Task: estimate the r2SCAN result for an In atom (bonded to 5 O at 2.08 to 2.31 Å) in amorphous In-Ga-Zn-O (In:Ga:Zn = 2:3:1) (defect-free, melt-quenched sample 8) (remark: such values missed their lab check, which had only other elements; a learned potential made the glass).
Answer: quadrupole coupling C_Q of ¹¹⁵In -182 MHz and field-gradient asymmetry η 0.36

Task: estimate the HSE06 on r2SCAN geometries result for an In atom (bonded to 5 O; to 6 O without the defect; 3.78 Å from the defect) at an O vacancy holding one H (charge +1; as H on metal; the missing O was bonded to 1 In and 2 Zn; nearest metals Zn at 1.8 Å, Zn at 1.9 Å, In at 2.4 Å, In at 3.4 Å and Zn at 3.5 Å) in indium zinc oxide (amorphous, 1 In per 1 Zn) (remark: such values missed their lab check, which had only other elements; a learned potential made the glass).
Answer: quadrupole coupling C_Q of ¹¹⁵In 184 MHz

Task: estimate the HSE06 on r2SCAN geometries result for an In atom (bonded to 6 O; 3.91 Å from the defect) at an O vacancy holding two H (charge 0; as two H on metals; the missing O was bonded to 3 In and 1 Ga; nearest metals In at 2.1 Å, Ga at 2.2 Å, In at 2.3 Å, In at 2.4 Å and In at 3.3 Å) in amorphous In-Ga oxide (In:Ga = 3:1) (remark: such values missed their lab check, which had only other elements; a learned potential made the glass).
Answer: quadrupole coupling C_Q of ¹¹⁵In -170 MHz

Q: What does LAK on r2SCAN geometries give for an In atom (bonded to 6 O; 3.65 Å from the defect) at an O vacancy with one H 3.3 Å away (charge -1; as H on metal; the missing O was bonded to 2 Ga and 1 Zn; the metals nearest to the vacant site are Ga at 1.6 Å, In at 2.0 Å, Ga at 2.2 Å, Zn at 3.3 Å and In at 3.7 Å) in amorphous In-Ga-Zn-O (In:Ga:Zn = 10:1:1) (remark: such values missed their lab check, which had only other elements; a learned potential made the glass; it may ionize in a larger cell; metals trap two of the electrons, and in HSE06 such forms are almost never as stable as charge +1; includes a lasting rearrangement of the glass)?
A: The quadrupole coupling C_Q of ¹¹⁵In is 280 MHz.

Q: What does r2SCAN give for an In atom (bonded to 5 O at 2.13 to 2.16 Å) in amorphous In-Ga-Zn oxide (In:Ga:Zn = 3:1:1) (defect-free, quenched sample 6) (remark: such values missed their lab check, which had only other elements; a learned potential made the glass)?
A: The quadrupole coupling C_Q of ¹¹⁵In is 215 MHz and the field-gradient asymmetry η is 0.67.

Task: estimate the r2SCAN result for an In atom (bonded to 5 O at 2.08 to 2.28 Å) in amorphous In-Zn oxide (In:Zn = 1:2) (defect-free, quenched sample 6) (remark: such values missed their lab check, which had only other elements; a learned potential made the glass).
Answer: quadrupole coupling C_Q of ¹¹⁵In 293 MHz and field-gradient asymmetry η 0.49

Q: What does r2SCAN give for an In atom (bonded to 5 O at 2.05 to 2.49 Å) in amorphous In-Ga oxide (In:Ga = 2:1) (defect-free, quenched sample 6) (remark: such values missed their lab check, which had only other elements; a learned potential made the glass)?
A: The quadrupole coupling C_Q of ¹¹⁵In is 173 MHz and the field-gradient asymmetry η is 0.51.

Q: What does r2SCAN give for an In atom (bonded to 5 O; 3.69 Å from the defect) at interstitial H (charge -1; as H on metal; nearest metals Ga at 1.8 Å, In at 1.9 Å, In at 3.0 Å, In at 3.6 Å and In at 3.7 Å) in indium gallium oxide (amorphous, 1 In per 1 Ga) (remark: such values missed their lab check, which had only other elements; a learned potential made the glass; usually not the lowest form at this charge; includes a lasting rearrangement of the glass)?
A: The quadrupole coupling C_Q of ¹¹⁵In is 244 MHz and the field-gradient asymmetry η is 0.73.

Q: What does LAK on r2SCAN geometries give for an In atom (bonded to 6 O; 3.19 Å from the defect) at interstitial H (charge +1; as a hydroxyl; nearest metals Ga at 2.5 Å, In at 2.9 Å, In at 2.9 Å, Ga at 3.0 Å and Ga at 3.2 Å) in indium gallium oxide (amorphous, 1 In per 2 Ga) (remark: such values missed their lab check, which had only other elements; a learned potential made the glass; the structure isn't a minimum in HSE06; the sign means little, as η is near 1)?
A: The quadrupole coupling C_Q of ¹¹⁵In is 187 MHz.

Task: estimate the LAK on r2SCAN geometries result for an In atom (bonded to 5 O; to 4 O without the defect; 3.42 Å from the defect) at an O vacancy (charge +2; the missing O was bonded to 2 Ga and 2 Zn; nearest metals Ga at 2.1 Å, Zn at 2.2 Å, Zn at 2.3 Å, Ga at 2.4 Å and In at 3.4 Å) in a-InGaZnO4 (cooling rate 3 K/ps) (remark: such values missed their lab check, which had only other elements; a learned potential made the glass).
Answer: quadrupole coupling C_Q of ¹¹⁵In -249 MHz

Q: What does HSE06 on r2SCAN geometries give for an In atom (bonded to 5 O and 1 H; to 6 O without the defect; 2.28 Å from the defect) at an O vacancy holding two H (charge +2; as one H on metal and a hydroxyl; the missing O was bonded to 4 In; nearest metals In at 2.1 Å, In at 2.3 Å, In at 2.3 Å, In at 2.6 Å and Ga at 3.5 Å) in amorphous In-Ga-Zn oxide (In:Ga:Zn = 3:1:2) (remark: such values missed their lab check, which had only other elements; a learned potential made the glass)?
A: The quadrupole coupling C_Q of ¹¹⁵In is -155 MHz.

Task: estimate the HSE06 on r2SCAN geometries result for an In atom (bonded to 6 O at 2.07 to 2.31 Å) in amorphous In-Zn oxide (In:Zn = 5:1) (defect-free, quenched sample 3) (remark: such values missed their lab check, which had only other elements; a learned potential made the glass).
Answer: quadrupole coupling C_Q of ¹¹⁵In -253 MHz